{"formula": "fluorinated monoclinic HfO2(-111), with 18.3 F per nm²", "case": "reaction Hf(HCOO)* + F* + HCOOH(g) → Hf(HCOO)2* + HF(g) at a top Hf atom (originally bonded to 6 F; already out on the surface, 6.3 Å from its lattice site), in a rebuilt form of the surface, 1.31 nm² cell", "xc": "rev-vdW-DF2//r2SCAN+rVV10", "remark": "not checked against measurements; includes a rearrangement of the surface; the surface has many rebuilt forms, and lower ones may exist; the surface is metastable, as it has a lower form", "ligand uptake energy (negative = exothermic) [eV]": -0.32}